DFT results

- Co2MgY2 (Cmmm): r2SCAN meta-GGA mean Bader basin volume (Y) 18.3 Å³, mean Bader basin volume (Mg) 23.1 Å³, mean Bader basin volume (Co) 24.5 Å³